Within r2SCAN+rVV10, SnHfLu2S6 (space group C2/m, No. 12) is found to have a bulk modulus K of 47 GPa.

Within r²SCAN, ScInTe2 (space group R-3m) is found to have a bulk modulus K of 34 GPa.

Within r²SCAN, face-centered cubic Pa (treated as non-magnetic) is found to have a bulk modulus K of 98 GPa. Experiment gives Pa (Pa-I, body-centered tetragonal, I4/mmm) a bulk modulus of 118 GPa (298 K, isothermal, Birch-Murnaghan fit, high-pressure X-ray diffraction).

Within r²SCAN, Sc2Sr3O5Cl2 (space group I4/mmm, No. 139) is found to have a bulk modulus K of 81 GPa.

Within r²SCAN, AlMgBaLiSiN4 (space group I-4, No. 82) is found to have a bulk modulus K of 126 GPa.

Sn2Pd3Ge (space group P2_1/c, No. 14) was studied in r²SCAN, where its bulk modulus K equals 117 GPa.

NiMn3Mo2N6 (space group R3m) was studied in r²SCAN, where its bulk modulus K equals 249 GPa.

CuK3S2 (space group R-3c, No. 167) was studied in r2SCAN+rVV10, where its bulk modulus K equals 24 GPa.

Within r2SCAN+rVV10, Nb3Sr2Cs2O10 (space group I4/mmm, No. 139) is found to have a bulk modulus K of 95 GPa.

Within r2SCAN+rVV10, antifluorite Li2Te (space group Fm-3m, No. 225) is found to have a bulk modulus K of 28 GPa.

Within r²SCAN, ZrTe2 (space group Pnma, No. 62) is found to have a bulk modulus K of 50 GPa.

Within r²SCAN, Pd4Mg5Sb4 (space group P-43m, No. 215) is found to have a bulk modulus K of 86 GPa.

Cu4BaSi (space group P-6m2, No. 187) was studied in r²SCAN, where its bulk modulus K equals 86 GPa.

W3Te4Se2 (space group C2/c, No. 15) was studied in r2SCAN+rVV10, where its bulk modulus K equals 42 GPa.

Within r2SCAN+rVV10, Al4La14Ba2O5Te2 (space group I4/mmm, No. 139) is found to have a bulk modulus K of 64 GPa.

W7PbCa23PoO48 (space group P-1, No. 2) was studied in r²SCAN, where its bulk modulus K equals 129 GPa.

Within r²SCAN, GaZn23Ni34NaGe5 (space group Cmmm, No. 65) is found to have a bulk modulus K of 165 GPa.

Within r²SCAN, CoFeMnSb (space group P2_1/m, No. 11) is found to have a bulk modulus K of 98 GPa.

Within r²SCAN, Sc4Y3SrS8 (space group P2/m, No. 10) is found to have a bulk modulus K of 93 GPa.

Within GGA-PBEsol, Ti4Ta7WRe3Al (space group Fm-3m) is found to have a bulk modulus K of 206 GPa.

Within r²SCAN, Ru2Fe2Ta3 (space group I4/mmm, No. 139) is found to have a bulk modulus K of 237 GPa.

Within r2SCAN+rVV10, CsHf2Te3Se (space group R-3m) is found to have a bulk modulus K of 28 GPa.

Within r²SCAN, CoAu7Bi6Sb10 (space group R-3) is found to have a bulk modulus K of 78 GPa.

Within r²SCAN, K2Cu2Pt3S8 (space group C2/m) is found to have a bulk modulus K of 47 GPa.